CoNiCu (space group No. 12), (100) facet, 6.1-Å-thick slab
functional: DFT (PBE)
remark: doubtful: it includes the strain energy of another functional's geometry
γ_surf: 2.16 J/m2

TiCrN2 (space group No. 123), (110) facet, 8.4-Å-thick slab
functional: DFT (PBE)
γ_surf: 1.13 J/m2